Computed values

- added Mo atom in a-Hf2Si2O5N2, charge q = +2, average of all cells: r²SCAN (remark: a learned potential made the glass) Bader charge of Mo at the start of migration 1.51 e, total magnetization at the starting point of the migration path 3 μB, nearest-neighbor distance of Mo in the initial state of migration 2.10 Å, strain energy of the amorphous host at the initial state of the hop 2.94 eV